Computed values

At the PBEsol level, LiY2Ga [Fm-3m, #225] shows a net spin moment of 0.00 μB/atom.
According to r²SCAN, lanthanum azide (La(N3)3) [P-1, #2] has a net spin moment of 0.00 μB/atom.
According to vdW-DF3-opt2, Hg2AuNbF6 [P312, #149] has a net spin moment of 0.00 μB/atom.
At the HSE06+D3 level, SrCdSbBr [P-3m1, #164] shows a net spin moment of 0.00 μB/atom.
At the LDA level, PtO(SO4) [C2/c] shows a net spin moment of 0.00 μB/atom.
According to r²SCAN, cesium aluminum molybdate (CsAlMo2O8) [P-4, #81] has a net spin moment of 0.00 μB/atom.
According to PBEsol, Pd3Te4 [Pm-3m, #221] has a net spin moment of 0.00 μB/atom.
At the r²SCAN level, TlBiS2 [Fd-3m] shows a net spin moment of 0.00 μB/atom.
According to r²SCAN, Hf4C3N [Pm-3m] has a net spin moment of 0.00 μB/atom.
According to r²SCAN, CaTiPd2 [P4/mmm] has a net spin moment of 0.00 μB/atom.
According to r2SCAN+rVV10, Cs2MnI6 [Fm-3m, #225] (remark: the magnetic order is undecided) has a net spin moment of 0.34 μB/atom.
According to r²SCAN, MgRhH [P4/mmm, #123] has a net spin moment of 0.00 μB/atom.
According to r²SCAN, Al3B4N [R3m] has a net spin moment of 0.00 μB/atom.
According to r2SCAN+rVV10, KMo4S8 [P-1, #2] has a net spin moment of 0.00 μB/atom.
At the PBEsol level, LiMgPdSn [F-43m] shows a net spin moment of 0.00 μB/atom.
At the r2SCAN+rVV10 level, K2O2 [C2/m] shows a net spin moment of 0.00 μB/atom.